{"formula": "Rb2PdAsP", "sg": "P21/m", "case": "+2.4% biaxial strain in the (001) plane, other dimensions held", "xc": "HSE", "theoretical lowest direct bandgap [eV]": 2.040}